HSE06 hybrid DFT run on O vacancy near the amorphous HfO2/amorphous InGaZn4O7 interface, 0.2 Å from interface 1 in a-HfO2, coordinated by 2 Hf and 1 Zn, EF at the a-InGaZn4O7 VBM, chemical potential referenced to O2 molecules (remark: one site in one model; includes a wider rearrangement of the stack; not converged with the cell's size; not checked against measurements) finished: formation energy (charge +1) = 1.96 eV
HSE06 hybrid DFT run on Si vacancy with added 4 H near the interface of nitrided SiO2 on 4H-SiC(11-20), interface 1, depth 2.2 Å on the 4H-SiC side (remark: one site in one model; shallow levels aren't counted) finished: stable charge across the gap of 4H-SiC = 0.00 e